DFT results

hexagonal Mg3Pt2 (space group P6_3/mmc) by PET-OMAD-S (machine-learned potential) => lowest optical phonon at the zone centre (negative if imaginary) 43.52 cm⁻¹